LiPb$_{2}$PaS$_{5}$ (space group Cmc2$_{1}$, orthorhombic)
functional: r2SCAN+rVV10
minimum Li–S interatomic distance: 2.37 Å
minimum Pa–S interatomic distance: 2.60 Å
minimum Pb–S interatomic distance: 2.77 Å

Cs$_{3}$RbMn$_{2}$I$_{8}$ (space group P$\bar{3}$m1, trigonal)
functional: r2SCAN+U+rVV10
magnitude of the spin contribution to the manganese magnetic moment in the presence of SOC: 4.47 μ_B

MnFeTi2O6 (space group P1)
functional: r2SCAN+U
mean Mn Bader volume: 9.8 Å^3
mean Fe Bader volume: 9.5 Å^3
mean Ti Bader volume: 7.0 Å^3
mean O Bader volume: 12.4 Å^3

Ac3 S7 U1 (space group Cmcm, no. 63)
functional: r2SCAN+rVV10
E$_{f}$: -2.24 eV per atom

EuGe(PO$_{4}$)$_{2}$ (space group C2/m, monoclinic)
functional: DFT-r2SCAN
theoretical minimum direct band gap: 0.47 eV

C$_{16}$H$_{13}$N$_{3}$S$_{2}$ (space group P2$_{1}$, monoclinic)
functional: DFT-HSE06
theoretical minimum direct band gap: 3.96 eV
theoretical energy gap including spin-orbit interaction: 3.96 eV

Rb$_{3}$Cr$_{2}$SnBr$_{9}$ (space group P$\bar{3}$m1, trigonal), 119Sn Mössbauer spectrum
functional: r2SCAN+rVV10
chemical isomer shift of tin relative to SnO$_{2}$ or CaSnO$_{3}$: 3.98 mm/s
quadrupole splitting ΔE$_{Q}$ of Sn: 0.11 mm/s
V$_{zz}$(Sn): -1.27 ×10²¹ V/m²
electric field gradient asymmetry η at the tin nucleus: 0.00

ZrAs$_{2}$ (space group Pnma, orthorhombic)
functional: DFT-r2SCAN
bulk modulus B: 117 GPa

C$_{11}$H$_{9}$FN$_{2}$O$_{3}$ (space group P$\bar{1}$, triclinic)
functional: r2SCAN+rVV10
average volume per atom: 9.3 Å3/atom

BaSrAuBi (space group F$\bar{4}$3m, cubic)
functional: r2SCAN+rVV10
electron density-of-states effective mass: 0.94 mₑ
CB effective density of states at room temperature: 2.3e+19 cm^-3
energy distance from the lowest conduction band to the next: 0.93 eV
hole effective mass m$_{p}$*: 0.27 mₑ
DOS effective mass m*$_{DOS}$ (holes): 1.4 mₑ
N$_{v}$ at room temperature: 4.3e+19 cm^-3

MgZr3Ti (space group C2/m)
functional: DFT-r2SCAN
bulk modulus B: 81 GPa

TaNbB$_{3}$ (space group Cmcm, orthorhombic)
functional: DFT-r2SCAN
unscreened free-carrier plasma energy ħω_p: 5.81 eV
smallest principal value of unscreened ħω_p: 4.95 eV
first (lowest) plasmon energy: 23.55 eV
−Re(ε)/Im(ε) at a wavelength of 633 nm: 0.28
opaque-surface solar absorptance α$_{sol}$: 35 %
visible light transmission (VLT) through a 10 nm film: 25 %